According to ωB97M-V//ωB97X-D3(BJ), the gas-phase dissociation Mo(EtCp)H2⁻ → Mo(EtCp)H + H⁻ (remark: not checked against measurements; a ground state's spin is unsure) has a ΔE_diss(0 K) of 3.15 eV. According to ωB97M-V//ωB97X-D3(BJ), the gas-phase dissociation (CF3)2CHOH⁻ (rearranged) → CF3CH(CF2)OH⁻ + F (parent molecule: hexafluoroisopropanol) (remark: not checked against measurements) has a ΔE_diss(0 K) of 3.77 eV. According to ωB97M-V//ωB97X-D3(BJ), GaCl2(NH3)⁺ → Cl⁺ + GaCl(NH3) in the gas phase (remark: not checked against measurements) has a ΔE_diss(0 K) of 8.85 eV. At the ωB97M-V//ωB97X-D3(BJ) level, the gas-phase dissociation SbS2⁺ (rearranged) → SbS + S⁺ (remark: not checked against measurements) shows a ΔE_diss(0 K) of 5.45 eV. At the ωB97M-V//ωB97X-D3(BJ) level, the gas-phase dissociation c-C4H8⁺ → C4H7⁺ (SMILES [CH]1CCC1) + H (parent molecule: cyclobutane) (remark: not checked against measurements) shows a ΔE_diss(0 K) of 1.45 eV. According to ωB97M-V//ωB97X-D3(BJ), the loss of Cl⁻ from the loosely bound NFCl2⁻ complex to give NFCl in the gas phase (remark: not checked against measurements) has a ΔE_diss(0 K) of 0.21 eV. According to ωB97M-V//ωB97X-D3(BJ), the gas-phase dissociation TeMe(SMe)⁺ → Te(SMe)⁺ + CH3 (remark: not checked against measurements; a ground state's spin is unsure) has a ΔE_diss(0 K) of 2.69 eV. At the ωB97M-V//ωB97X-D3(BJ) level, the gas-phase dissociation OEt⁺ (rearranged) → MeCHO + H⁺ (parent molecule: ethoxyl radical) (remark: not checked against measurements) shows a ΔE_diss(0 K) of 7.89 eV. According to ωB97M-V//ωB97X-D3(BJ), the gas-phase dissociation Sc(SH)⁺ → Sc + SH⁺ (remark: not checked against measurements) has a ΔE_diss(0 K) of 7.26 eV. According to ωB97M-V//ωB97X-D3(BJ), the gas-phase dissociation Mo(O)EtCl⁺ → MoEtCl + O⁺ (remark: not checked against measurements) has a ΔE_diss(0 K) of 12.43 eV. At the ωB97M-V//ωB97X-D3(BJ) level, the gas-phase dissociation SiBr(OMe)2⁺ → SiBr(OMe) + OCH3⁺ (rearranged) (remark: not checked against measurements) shows a ΔE_diss(0 K) of 3.33 eV. According to ωB97M-V//ωB97X-D3(BJ), the gas-phase dissociation BCl2(NEt2)⁻ → BCl(NEt2)⁻ + Cl (remark: not checked against measurements; the ion is at best metastable; a dipole-bound anion wouldn't show in this basis) has a ΔE_diss(0 K) of 3.84 eV.